- Ag3Ga2AlSe6 in No. 82, Sn(Ga) (site 2 of 3), 1/4 substitution: r2SCAN substitution energy 1.51 eV
- Hf2ZrTiN2 in Amm2: r2SCAN+SOC (remark: doubtful: it includes the strain energy of another functional's geometry) energy of formation -1.36 eV/atom
- Mg2CdZnTe4 in Cm: r2SCAN (remark: doubtful: it includes the strain energy of another functional's geometry) energy of formation -0.79 eV/atom
- MnFe2Al3, (101) film, about 8 Å thick ({310} on the underlying cubic axes), with Ga for the outermost Al: PBEsol mean distance to the nearest neighbour 2.438 Å, height between the outermost atoms 7.193 Å, distance from a replaced site to the nearest atom of the rest of the film 2.401 Å
- trimanganese silicide in No. 59, (001)-oriented surface, 4.2 Å thick film: HISS (remark: doubtful: the cells may differ in a second way, such as a distortion that only some of them made, so their differences needn't come from the stated change) density of states within about 0.2 eV of the Fermi level 0.355 states/eV per atom, spin polarisation near the Fermi level 10.05 %, largest spin moment on one atom 4.031 μB
- Rb3BAs2 in No. 15, (110)-oriented surface, 6.5 Å thick film: HSE06 surface energy 0.20 J/m2
- Y4Ni3RuGa in No. 8: HSEsol density of states within about 0.4 eV of the Fermi level 0.544 states/eV per atom
- Zr2TiPdTe8, neutral Ti-on-Zr antisite (site 1 of 2) in a sheet, 36-atom cell: r2SCAN+D3(BJ) work function 4.79 eV
- CaAlB3O7 in No. 67, neutral V(Al), 48 atoms per supercell: LDA net spin moment of the cell 3 μB, largest spin moment on one atom 0.749 μB
- Ba2LaRuS5O in No. 107: HSE06 (remark: not the ground state; doubtful: it includes the strain energy of another functional's geometry) energy of formation -1.61 eV/atom
- Sc5Co2Te in No. 69, neutral Sc(Co), relative to the pure elements, supercell of 32 atoms: vdW-DF2 defect formation energy 2.36 eV
- perovskite calcium metaplumbate, (001)-oriented surface, 11.3 Å thick film: MACE-MPA-0 (machine-learned potential) surface energy 0.86 J/m2
- Ti3MnFe2 in No. 123, neutral Mn(Fe), relative to the pure elements, supercell of 24 atoms: PBEsol defect formation energy 0.38 eV
- AuCu5Sn6 in R-3, (11-20) surface, 7.2 Å film: r2SCAN+D3(BJ)-ATM+SOC (remark: doubtful) density of states within about 0.2 eV of the Fermi level 0.597 states/eV per atom
- ZrTi2V6Mn3 in Immm: vdW-DF density of states within about 0.4 eV of the Fermi level 1.139 states/eV per atom
- BaV3O8 in R-3, N substituting for O (3-fold site), 1 in 24: AM05 (remark: doubtful: it includes the strain energy of another functional's geometry) substitution energy 2.95 eV
- AgCu2 in No. 12, neutral V(Cu) (site 3 of 3), 36 atoms per supercell: HSE06 density of states within about 0.4 eV of the Fermi level 0.244 states/eV per atom
- TaNbW2 in No. 216: optB88-vdW (remark: doubtful: it includes the strain energy of another functional's geometry) energy of formation -0.07 eV/atom
- CoRhAs2P2 in No. 7: r2SCAN0 onset of strong absorption (10 per μm) 2.163 eV, reflectance at 589 nm 45.66 %, refractive index at 589 nm 5.144, extinction coefficient at 589 nm 0.346, refractive index at 193 nm 1.964, extinction coefficient at 193 nm 2.987
- corundum-type vanadium sesquioxide in No. 167: PBEsol+DMFT largest lasting moment of a d shell in the paramagnet 1.639 μB, largest instantaneous moment of a d shell 2.065 μB, mass enhancement of the quasiparticles 4.972
- bismuth monobromide in No. 2, Pb(Bi) (site 1 of 4), 1/16 substitution: SCAN (remark: doubtful: it includes the strain energy of another functional's geometry) substitution energy -0.22 eV
- Bi2Si3O9 in No. 176, Re(Si), 1/6 substitution: r2SCAN (remark: doubtful: two programs disagree under PBEsol) largest spin moment on one atom 0.494 μB
- Ag4Hg3Sn2Se9 in No. 1, Au(Hg) (site 1 of 3), 1/6 substitution: HSE06 computed gap between filled and empty levels 0.000 eV
- Ca3STe2 in No. 194: PBEsol elastic constant C13 27.31 GPa, elastic constant C33 89.97 GPa, elastic constant C44 24.91 GPa, Poisson's ratio (Hill average) 0.264, longitudinal speed of sound in a polycrystal 4.446 km/s, transverse speed of sound in a polycrystal 2.517 km/s
- Ba2MgZn3Al4 in No. 115: r2SCAN density of states within about 0.4 eV of the Fermi level 0.483 states/eV per atom
- Ca3PClIBr in No. 47: rSCAN (remark: doubtful: it includes the strain energy of another functional's geometry) energy of mixing from Ca3PClBr2 and Ca3PClI2 in the P4/mmm structure 3.386 meV/atom
- IrCu, (110)-oriented film, ~8 Å thick ({110} of the parent tetragonal lattice), outermost Cu replaced by Ru: BEEF-vdW work function 5.60 eV
- Ag2ZnAsS4 in No. 82, Si(As), 1/4 substitution: r2SCAN-L (remark: doubtful: the cells may differ in a second way, such as a distortion that only some of them made, so their differences needn't come from the stated change) density of states within about 0.4 eV of the Fermi level 0.181 states/eV per atom
- MgPtIn in F-43m, (110) surface, 13.4 Å film: PBEsol computed band gap 0.00 eV
- CsNa2Bi in No. 225: r2SCAN volume 34.4 Å³/atom
- LaGa2Si2 in P-3m1, Sb substituting for Si, 1 in 18: PBEsol density of states within about 0.4 eV of the Fermi level 0.400 states/eV per atom
- Ca8AuBi5 in No. 82, neutral C(i), relative to the pure elements, supercell of 28 atoms: r2SCAN defect formation energy 3.10 eV